First-principles data

film of Ti$_2$GaC(10-10) on SnO$_2$(110)
functional: r²SCAN+rVV10 with HSE06 band edges
remark: this method failed a lab check: a barrier's change between two metals on one substrate
electron barrier: -0.500 eV
hole barrier: 3.35 eV

film of ThP(100) on Ge(100), lattice match 4
functional: r²SCAN+rVV10 with HSE06 band edges
remark: this method failed a lab check: a barrier's change between two metals on one substrate
electron barrier: 0.845 eV
hole barrier: -0.174 eV